DFT results

solution-phase reaction S(O)2(OH)(OOH) + SiH(SiH3)(OSiH3)2 → H2SO4 + Si(OH)(SiH3)(OSiH3)2 (solvent: water), undissociated solutes at 1 mol L⁻¹ in pure water, no explicit solvent molecules by ωB97M-V/C-PCM//B3LYP-D4 (remark: checked against only a few measurements) → Gibbs free energy of reaction at 25 °C -467.7 kJ mol⁻¹
m-hafnium oxide, Ti incorporated on the Hf sublattice paired with an O interstitial, charge -1, spin 1/2, about C1 symmetry, nucleus: Ti with 7 O at 1.86 to 2.52 Å, part of the defect, 3.61 Å from the atom with the most spin by HSE06 hybrid DFT (remark: this charge is never the stable one) → Voronoi atomic spin population ρ -0.001 electrons, integrated d spin density inside the atomic PAW sphere -0.001 electrons
adsorbed Mo atom on the Si-terminated (110) surface of Mo3Si carrying 17.7 preadsorbed Si per nm², cell cross-section 1.35 nm^2 by r2SCAN+rVV10//rev-vdW-DF2 (remark: the same calculation in rev-vdW-DF2 missed its lab check on clean surfaces; the surface itself rearranges; an adsorbed state may be short-lived; the search may have missed a lower arrangement of the layer) → formation energy referenced to solid Mo 0.47 eV, ΔΔE_ads vs. clean surface (positive = weaker binding) -0.79 eV
monoclinic gallium oxide, Re incorporated on the Ga sublattice, charge +1, spin 3/2, on the Ga site with 6 O at a mean 2.00 Å, about Cs symmetry, nucleus: Ga with 4 O at 1.82 to 1.89 Å, 3.37 Å from the atom with the most spin by PBEsol on HSE06 geometries → ⁶⁹Ga quadrupole coupling constant 19.5 MHz, Voronoi atomic spin population ρ 0.007 electrons
α-cristobalite SiO2(101) with 4.9 Cl per nm², recoil ejection of SiCl from the surface, kick along the outward normal to the group SiCl as a whole, which has 3 Si-O bonds to the surface and whose Si lies 1.88 Å below the highest atom, 1.63 nm² cell at 0 K, one trajectory after a recoil of 39.05 eV by r2SCAN molecular dynamics → maximum atomic displacement in the slab as the SiCl clears the surface 0.72 Å
otherwise H-covered Si(001)-2×1, reaction Si2Cl6(g) → SiCl3* + SiCl3* (dissociative adsorption) at neighbouring atoms of two dimers in one row (bare Si and bare Si), 2.36 nm² cell by RPBE//r2SCAN+rVV10 (remark: not checked against measurements) → product energy referenced to the separated reactants -1.45 eV
unmodified tantalum (110), ordered monolayer of the thiol C6HF5S (R-SH → RS* + ½ H2, R = pentafluorophenyl), 3.72 × 10¹⁴ molecules/cm², 2 per cell by rev-vdW-DF2 (remark: this kind of calculation missed its lab check; such tilts were far too large; a packing with broken molecules is lower, so the layer may not last) → tail tilt ⟨θ⟩ from the surface normal 10.5 °
short-circuited Ru(0001)/wurtzite Al0.67Sc0.33N(0001)/Ru(0001) capacitor, 8 cation planes thick, ordered alloy with zigzag chains of the rarer cation, hcp Ru strained to fit the film, abrupt single-domain model, with 1/3 N added for each outermost cation at its top interface, polarized toward the top interface by PBEsol on r2SCAN+rVV10 geometries (remark: not checked against measurements) → out-of-plane electric field E_film (negative if opposed to the polarization P) 2.8 MV/cm
ordered AlSb0.75As0.25 (P-43m, no. 215), B incorporated on the Al sublattice, chemically ordered alloy, elemental reservoirs (Δμi = 0 for all species) by HSE06 hybrid DFT (remark: not checked against measurements) → defect formation energy E^f for a mid-gap Fermi level 2.15 eV, defect charge state q (EF at midgap) 0.00 e, defect formation energy ΔHD,q (q = 0, EF = EV) 2.15 eV
CH2CHCHCO on Al/Ru-terminated RuAl(110) by optB88-vdW//rev-vdW-DF2 (remark: the same calculation in rev-vdW-DF2 missed its lab check on binding energies) → harmonic free energy of adsorption at 10 Pa and 200 °C -1.17 eV, harmonic free energy of adsorption at 10 Pa and 300 °C -0.86 eV, harmonic free energy of adsorption at 10 Pa and 400 °C -0.55 eV
β-silicon nitride, C incorporated on the N sublattice paired with a vacant N site, N sites with 3 Si ligands, mean bond length 1.73 Å, and 3 Si ligands, mean bond length 1.74 Å, net spin moment 1 μB when the charge is +1 and 0 μB when it is 0, metastable geometry at charge +1 by r2SCAN + one-dimensional multiphonon theory with HSE06 coupling (remark: one charge is never the lowest (negative U); from an extrapolated curve; such values missed their lab check badly, and real capture can be far faster) → direct multiphonon hole capture cross-section at 300 K, charge state 0 3.2e-15 cm²
InMe3 adsorbed on AlN(0001), with OH on three in four of the top Al atoms and H2O on the rest, molecular adsorption, coverage 1.00 nm⁻² by r2SCAN+rVV10 (remark: not checked against measurements; the slab has an unscreened polarization field; the surface is metastable, as it has a lower form; a bond of the surface opens) → E_ads (negative for stable adsorption) -1.01 eV
atomic Cl adsorbed on Si-terminated CoSi2(111) precovered with 4.0 (Cp) per nm², cell cross-section 1.49 nm^2 by RPBE//rev-vdW-DF2 (remark: the same calculation in rev-vdW-DF2 missed its lab check on clean surfaces; the surface itself rearranges; the layer rearranges into a lower form than its reference) → adsorption energy (negative values indicate binding) -2.59 eV
alpha-alumina (R-3c, no. 167), C incorporated on the Al sublattice paired with Cl incorporated on the O sublattice, charge +1, spin 1/2, about C1 symmetry, nucleus: C with 3 O at 1.35 to 1.41 Å, part of the defect and with the most spin by r2SCAN on HSE06 geometries (remark: in a test radical the isotropic part was over 25% off the all-electron value) → isotropic ¹³C hyperfine coupling constant 660 MHz, dipolar part of the ¹³C hyperfine interaction, (A∥ − A_iso)/2 80.9 MHz
Eu-doped tetragonal (P42/nmc) ZrO2 with Eu on 12.5% of cation sites and compensating vacancies on 3.12% of O sites, zero stress, one Zr28Eu4O62 special quasirandom structure (SQS) by HSE06 on r2SCAN+rVV10 geometries (remark: the same calculation in r2SCAN+rVV10 missed its lab check; a more distorted form of the stress-free polar phase is lower) → total energy difference with respect to the polar Pca2_1 polymorph -44.0 meV per formula unit
water-solvated [Ru(C5H7O2)(OH)3(H2O)] complex, octahedral, triplet, ligand bound by 2 carbonyl O; ligand, in any protonation state: acetylacetonate by ωB97M-V/SMD//B3LYP-D4 with 12 explicit outer waters → net IAO charge on the outer-sphere waters -0.08 e
amorphous indium-gallium oxide (1:5 In:Ga), O atom (bonded to 3 Ga; 2.96 Å from the defect) at an O vacancy with one H 4.1 Å away (charge +1; as H on metal; the missing O was bonded to 3 Ga; the metals nearest to the vacant site are Ga at 2.2 Å, Ga at 2.6 Å, Ga at 2.9 Å, Ga at 3.1 Å and Ga at 3.1 Å) by r2SCAN meta-GGA (remark: such values missed their lab check; a learned potential made the glass) → electric quadrupole coupling constant C_Q of the O-17 nucleus 4.97 MHz, asymmetry parameter of the nuclear quadrupole interaction 0.28
Zn2SnO4 (P4122) doped with Ge on 3.12% of the Zn sites (7.7×10²⁰ cm⁻³), ordered array of neutral impurities, 6 nearest-neighbor O, pure host's r2SCAN lattice, local symmetry 2, spin-orbit coupling neglected by LAK on r2SCAN geometries (remark: the same calculation in HSE06 missed its lab check; another form is close in energy, and other methods may prefer it) → computed energy gap change due to doping, between the band edges of host character -0.133 eV
B1 magnesium oxide, B incorporated on the Mg sublattice paired with a vacant O site, charge +2, spin 1/2, about Cs symmetry, nucleus: O with 6 Mg at 2.07 to 2.15 Å, 3.69 Å from the atom with the most spin by PBEsol on HSE06 geometries → ¹⁷O hyperfine coupling (Axx + Ayy + Azz)/3 -19.7 MHz, anisotropic part b of the ¹⁷O hyperfine interaction (A∥ = a_iso + 2b) -2.70 MHz, ¹⁷O quadrupolar coupling constant CQ -0.56 MHz, Voronoi atomic spin population ρ 0.020 electrons
boundary diffusion of Rh in hcp Ru along the (10-11)[1-210] symmetric tilt boundary by r2SCAN meta-GGA (remark: this method missed its lab check) → segregation energy, E_seg, with respect to the most stable bulk site in Ru (negative for attraction) -0.03 eV
one boron atom incorporated on the titanium sublattice of TiSi at 0.8 Å below the Si/Ti-terminated (210) face, b shortest, a longest axis, B relaxes away from the substitutional position by BEEF-vdW on rescaled rev-vdW-DF2 geometries (remark: the same calculation in rev-vdW-DF2 missed its lab check on pure metals) → substitutional incorporation energy (B source: gaseous BH3 minus 3/2 H2, Ti sink: crystalline Ti) 2.23 eV, E_segr from a like site at 5.1 Å depth to this site (negative if exothermic) -0.71 eV
amorphous indium-gallium oxide (3:1 In:Ga), O atom (bonded to 3 In and 1 Ga; 2.88 Å from the defect) at interstitial H (charge +1; as a hydroxyl; nearest metals Ga at 2.4 Å, In at 2.6 Å, In at 2.7 Å, In at 2.8 Å and In at 3.1 Å) by HSE06 on r2SCAN geometries (remark: such values missed their lab check; a learned potential made the glass; the sign means little, as η is near 1) → electric quadrupole coupling constant C_Q of the O-17 nucleus -2.69 MHz
reaction Ir(EtCp)(cod)* → Ir(cyclo[CCH2CH2CHCHCH2CH2CH])(EtCp)* + H* on Ir(211) precovered with 1.1 (EtCp) per nm², 1.82 nm² cell, cod: 1,5-cyclooctadiene by r2SCAN+rVV10//rev-vdW-DF2 (remark: the same calculation in rev-vdW-DF2 missed its lab check on clean surfaces' barriers; the barrier may be far too high, as the path may not begin at the reactant's lowest pose; the layer rearranges into a higher form than its reference, and a lower one may exist; the search may have missed a lower arrangement of the layer; the clean surface was searched harder than the layer) → change in transition-state energy from the clean surface, with both energies relative to the gas 1.18 eV
an O vacancy with added S near the interface of monoclinic HfO2(001) on amorphous SiO2, 0.2 Å into the monoclinic HfO2 from interface 1 by HISS (remark: one site in one model; a metastable level in HSE06; the defect moves or rebonds away from this site; includes a wider rearrangement of the stack; the same calculation in HSE06 missed its lab check) → Et − EV (+2/+1, m-HfO2) 3.54 eV, Et − EV (+1/0, m-HfO2) 2.56 eV
H-terminated Si(001)-(2×1), neutral Al atom on Si's site, slab area 2.36 nm² per cell by r2SCAN+rVV10 → mean length of the Al atom's bonds to the host (in the top atomic layer) 2.53 Å, mean length of the Al atom's bonds to the host (in the third atomic layer (between the dimer rows)) 2.46 Å, mean length of the Al atom's bonds to the host (in the third atomic layer (under a dimer row)) 2.43 Å, mean length of the Al atom's bonds to the host (in the fourth atomic layer (under a dimer row)) 2.41 Å, mean length of the Al atom's bonds to the host (in the sixth atomic layer) 2.42 Å, mean length of the Al atom's bonds to the host (in the top atomic layer, without that site's H) 2.41 Å
monolayer PbTe in the SnS structure, geometry optimization started from a polar phase by DFT (PBEsol) (remark: not checked against measurements; it has no polar well) → VBM energy with the top-side vacuum level set to zero -4.494 eV, conduction band minimum relative to the top vacuum level -3.345 eV
amorphous Ta2O5 with 4.7 OH per nm², reaction O-H* + O-Ta(NtBu)(NEt2)2* → (O)2Ta(NtBu)(NEt2)* + HNEt2 (later ligand exchange; following O-H* + Ta(NtBu)(NEt2)3 → O-Ta(NtBu)(NEt2)2* + HNEt2; the grafted Ta is bonded to one O of the surface), 1.27 nm² cell by RPBE//r2SCAN+rVV10 (remark: not checked against measurements; may be largely strain; one patch of a glass that a learned potential made; other bonds change too; the starting surface has a lower form) → reaction energy including product desorption -0.77 eV, E_rxn, adsorbed final state, no desorption 0.35 eV, ΔE_des of the gaseous product -1.12 eV
zinc-blende SiGe (F-43m), Hg on Si's site, an ordered alloy, charge 0, spin 1, about C3v symmetry, nucleus: Si with 4 Ge at 2.37 to 2.40 Å, 4.78 Å from the atom with the most spin, mean of 3 alike by PBEsol on HSE06 geometries (remark: the ground state is unsure) → Voronoi atomic spin population ρ 0.017 electrons
ordered Ga0.5Al0.5Sb (P-4m2, no. 115), W incorporated on the Al sublattice, atomically ordered alloy by r2SCAN+rVV10 → r_min(W–Sb), charge state q = +1 2.66 Å, Δr(W) from the lattice site, q = +1 0.04 Å, r_min(W–Sb), charge state q = -1 2.62 Å, Δr(W) from the lattice site, q = -1 0.02 Å
amorphous indium-zinc oxide (1:3 In:Zn), Zn atom (bonded to 4 O; 3.96 Å from the defect) at interstitial H (charge -1; as a hydroxyl; nearest metals In at 2.5 Å, Zn at 2.5 Å, Zn at 2.6 Å, Zn at 2.6 Å and Zn at 2.7 Å) by LAK on r2SCAN geometries (remark: such values missed their lab check; a learned potential made the glass; it may ionize in a larger cell; metals trap two of the electrons, and in HSE06 such forms are almost never as stable as charge +1; includes a lasting rearrangement of the glass) → QCC C_Q for Zn-67 31.6 MHz
bare W(110), band of the symmetric Ru-C stretch of CH bonded to two C and Ru (mixed with the symmetric W-Ru stretch of Ru bonded to five C and four W; one mode per cell) at the reacting site after the step RuCp2 → Ru(C5H5)* + C5H5*, 1.1 nm² cell by DFT (PBEsol) (remark: not checked against measurements; the product may have lower forms) → IR band intensity per simulation cell (electric field along the surface normal) 0.0 km/mol
Cu (Fm-3m), Br migration by the interstitial mechanism, on the way Br takes a site of Cu and pushes that atom out by r2SCAN+rVV10 on rescaled r2SCAN geometries (remark: not checked against measurements; the small cell strains the interstitial, raising its energy; the small cell strains the saddle, raising its energy; one hop wasn't confirmed by a DFT saddle, so a barrier may be higher) → 3D migration energy barrier Em without zero-point correction 0.39 eV, energy barrier to diffusion in 3D with zero-point vibrational energy from r2SCAN 0.37 eV